Formula, Symmetry, System, Functional, Remark, Result
PtRh₂S₄, I4₁/amd, "neutral interstitial Xe, 28-atom cell", DFT (r2SCAN), -, largest shift of a host atom 1.518 Å
BaSrGe₃, C2/c, -, r2SCAN+SOC, -, density of states within about 0.4 eV of the Fermi level 0.454 states/eV per atom
ZrAg4, -, "(110) film, about 14 Å thick ({210} on the underlying cubic axes), with Au for the outermost Ag", DFT-PBEsol, -, work function 4.95 eV
EuPtGe, P2₁3, "substitutional La on the Eu site, 1 in 8", DFT-PBEsol, -, lattice constant a 6.468 Å; mean distance from the doped site to its 20 nearest neighbours 3.627 Å; change in volume per atom 0.104 %
WNi₄, C2/m, "substitutional Pt on the Ni site, 1 in 24", MACE-MPA-0 (machine-learned potential), -, substitution energy -0.29 eV
Au₄In₂Sb (10-11), R-3m, 12.5 Å film, DFT-PBEsol, -, work function 4.42 eV
Ta₃Mo₄ (10-11), R-3m, 11.4 Å film, HISS, doubtful: it includes the strain energy of another functional's geometry, surface energy 3.67 J/m²
Zr₄C₂NO, R-3m, "neutral N-site vacancy, 32-atom cell, from the pure elements", DFT (LDA), doubtful: it includes the strain energy of another functional's geometry, formation energy 3.61 eV
LiBaP, P6₃/mmc, "neutral interstitial F, 24-atom cell, from the pure elements", optPBE-vdW, -, formation energy -3.97 eV
EuHg, Pm-3m, -, DFT (r2SCAN), -, formation energy -0.64 eV per atom
NiTi, I4/mmm, -, BEEF-vdW, -, magnetic moment 0.11 μB per atom
VPd₃, Pm-3m, -, DFT (LDA), -, density of states within about 0.4 eV of the Fermi level 1.067 states/eV per atom; spin polarisation near the Fermi level 69.50 %; largest spin moment on one atom 1.172 μB
RbGdTe₄ (100), P4/nbm, 13.5 Å film, DFT (r2SCAN), -, ionization energy 4.67 eV
Ta3WRu2, P4/mmm, "neutral Ru-on-Ta antisite (14-fold site), 24-atom cell", DFT-PBEsol, -, density of states within about 0.4 eV of the Fermi level 0.772 states/eV per atom
W₃Cr₂, P4/mmm, -, DFT-PBEsol, -, elastic constant C33 518.7 GPa; elastic constant C44 113.7 GPa; Poisson's ratio (Hill average) 0.309; longitudinal speed of sound in a polycrystal 5.550 km/s; transverse speed of sound in a polycrystal 2.919 km/s; elastic Debye temperature 403.9 K
SrZn2In, R3m, "neutral Zn vacancy (6-fold site), 32-atom cell, from the pure elements", r2SCAN+D3(BJ)-ATM, -, formation energy 0.93 eV
Rb2MnCl6, Fm-3m, "O substituting for Cl, 1 in 24", HLE16, doubtful, net spin moment of the cell 11 μB; largest spin moment on one atom 3.757 μB
In₃Ga₂P₂As₃, Cm, "substitutional Se on the P site (next to 2 Ga and 2 In), 1 in 6", DFT (LDA), doubtful: it includes the strain energy of another functional's geometry, substitution energy 0.16 eV
Sr₂Pt₃PdAl₄, P-4m2, "neutral Sr-site vacancy, 30-atom cell", DFT-PBEsol, -, density of states within about 0.4 eV of the Fermi level 0.473 states/eV per atom
4H-plumbous iodide, P6₃mc, "two-dimensional structure, 3 layers", HSE06@PBE, -, ionization energy 6.68 eV
Y₃O₄Cl, Cmcm, "substitutional S on the O site (site 1 of 3), 1 in 16", DD-RSH-CAM, -, calculated widest gap near the Fermi level 6.198 eV; calculated gap between filled and empty levels 6.198 eV
ZrBi, P2₁3, -, DFT (LDA), doubtful: it includes the strain energy of another functional's geometry, formation energy -0.47 eV per atom
LaSeCl, Pnma, "(100) surface, 11.3 Å film", TASK, -, calculated smallest direct gap 2.435 eV
Y₂Sc₄Sn₃O₂ (101), I4/mmm, 4.3 Å film, optB88-vdW, -, work function 2.53 eV